(100) face of silicon, 2×1 reconstructed and covered with one chlorine per dimer atom, after 1.7 chlorine atoms per square nanometer are swapped for fluorine, recoil ejection of F from the surface, 1.18 nm² slab at 0 K, F launched along the outward normal from 0.44 Å below the top atom, 1 bond to substrate Si by RPBE on r2SCAN geometries (remark: the same calculation in r2SCAN missed its lab check on differences between elements' cohesive energies) -> energy to remove a neutral F atom to infinity without relaxation 5.52 eV
α-cristobalite SiO2(101) surface with 4.9 Cl atoms per nm², recoil ejection of Cl from the surface, PKA: outermost Cl with 1 Cl–Si bond to the surface, direction: outward normal, cell: 1.63 nm², temperature: 0 K by HSE06 on r2SCAN geometries (remark: not checked against measurements) -> energy to remove a neutral Cl atom to infinity without relaxation 5.00 eV
bare rutile GeO2(110), recoil ejection of O from the surface, outermost surface O, 2-fold coordinated to Ge, kicked straight out along the normal, lateral cell area 1.07 nm², 0 K by RPBE on r2SCAN geometries (remark: not checked against measurements) -> energy to remove a neutral O atom to infinity without relaxation 5.72 eV
pristine TiN(100) after an uptake of 5.6 O atoms nm⁻², recoil ejection of O from the surface, outermost surface O, 2-fold coordinated to Ti, kicked straight out along the normal, lateral cell area 0.71 nm², 0 K by PBEsol on r2SCAN geometries (remark: not checked against measurements) -> energy to remove a neutral O atom to infinity without relaxation 9.07 eV